Simulation summary

half-Heusler CoSbZr (space group F4̄3m, No. 216); r2SCAN+rVV10; E_form -0.8 eV atom⁻¹
perovskite terbium scandate; DFT (PBE) (remark: 4f moments left out); net magnetic moment μ 0.0 Bohr magnetons per atom
DyLi₇S₅ (space group P2/m, No. 10); r2SCAN meta-GGA; average volume per atom 18 A^3/atom
Rb3AsTe3 (space group P-1); r2SCAN+rVV10; average volume per atom 41 A^3/atom
Al₂NpRh₂ (space group I4/mmm, No. 139); DFT (PBE); E_form -0.5 eV atom⁻¹
NiTaW (space group P4/nmm, No. 129); DFT (PBE); net magnetic moment μ 0.0 Bohr magnetons per atom
CuMn (space group P4/mmm, No. 123); r2SCAN meta-GGA; largest local moment 3.81 μB; spontaneous magnetization 0.00 T; modulus of the electron spin polarization P(E_F) 0.0 %; ferromagnetic stabilization energy relative to the lowest competing magnetic order -90.5 meV per magnetic atom
AsIO6 (space group R-3); r2SCAN+rVV10; E_form -0.6 eV atom⁻¹
LiNi₃O₆ (space group R3, No. 146); r2SCAN+U; net magnetic moment μ 0.1 Bohr magnetons per atom
LuZnGa (space group P63mc); r2SCAN meta-GGA; net magnetic moment μ 0.0 Bohr magnetons per atom
CoCr₂NaO₈ (space group C2/m, No. 12); r2SCAN meta-GGA; mass per unit volume 3.50 g/cc; cohesive energy E_c 4.71 eV atom⁻¹
BiF₆Lu (space group P6̄, No. 174); HSE06 hybrid DFT; calculated minimum direct band gap 7.21 eV
AuCsS₂Zn (space group Cmme, No. 67); r2SCAN meta-GGA; optical dielectric constant calculated with r2SCAN 5.12
Br₆Cs₂NaTl (space group Fm3̄m, No. 225); r2SCAN+rVV10; average volume per atom 35 A^3/atom
CuIN (space group C2/m, No. 12); r2SCAN meta-GGA; mass per unit volume 3.92 g/cc; cohesive energy E_c 3.43 eV atom⁻¹
LiPO3 (space group Aem2); HSE06 hybrid DFT; calculated minimum direct band gap 7.89 eV; mass per unit volume 2.37 g/cc; decomposition energy ΔE_d (compound minus competing phases) 12 meV/atom [experimental value: LiPO3 (monoclinic, P2/c): density 2.461 g/cm³]
K2ZnBr4 (space group P21); r2SCAN+rVV10; mass per unit volume 3.43 g/cc; cohesive energy E_c 2.95 eV atom⁻¹
LiCaCo(OH)6 (space group P1); r2SCAN+rVV10; mass per unit volume 2.94 g/cc; decomposition energy ΔE_d (compound minus competing phases) 42 meV/atom; cohesive energy E_c 4.21 eV atom⁻¹
Mg2FeAl3S8 (space group R3m); r2SCAN meta-GGA; mass per unit volume 2.78 g/cc; decomposition energy ΔE_d (compound minus competing phases) 61 meV/atom; cohesive energy E_c 4.24 eV atom⁻¹
Sr2Zn2O(BO3)2 (space group P312); r2SCAN+rVV10; average volume per atom 13 A^3/atom
BaInAlSe4 (space group Ama2); r2SCAN+rVV10; mass per unit volume 4.73 g/cc; cohesive energy E_c 4.15 eV atom⁻¹
AuCl₃Mg (space group Pnma, No. 62); r2SCAN meta-GGA; average volume per atom 24 A^3/atom
NaIn4Br5 (space group Cmcm); r2SCAN+rVV10; average volume per atom 31 A^3/atom
CuFeLaO₅Sr (space group Pmmm, No. 47); r2SCAN meta-GGA; E_form -2.4 eV atom⁻¹
CsNa₃O₂ (space group P3̄m1, No. 164); r2SCAN+rVV10; net magnetic moment μ 0.0 Bohr magnetons per atom
BaKMn₂O₅ (space group Immm, No. 71); r2SCAN meta-GGA; average volume per atom 13 A^3/atom
La₆NiY₃ (space group Cmcm, No. 63); DFT (PBE); average volume per atom 33 A^3/atom
CuAu(CN)2 (space group Immm); r2SCAN meta-GGA; mass per unit volume 5.42 g/cc; decomposition energy ΔE_d (compound minus competing phases) 322 meV/atom; cohesive energy E_c 5.06 eV atom⁻¹
spinel magnesium indium oxide; DFT (PBE); average volume per atom 13 A^3/atom
Pd5ZnSe (space group P4/mmm); r2SCAN meta-GGA; average volume per atom 16 A^3/atom
Fe₂K₆O₅ (space group Cm, No. 8); r2SCAN meta-GGA; largest local moment 3.13 μB; spontaneous magnetization 0.00 T; ferromagnetic stabilization energy relative to the lowest competing magnetic order -102 meV per magnetic atom
Na3TiPt4 (space group I-43m); r2SCAN meta-GGA; mass per unit volume 11.58 g/cc; decomposition energy ΔE_d (compound minus competing phases) 350 meV/atom; cohesive energy E_c 4.02 eV atom⁻¹; Fermi-level density of states 0.40 per eV per atom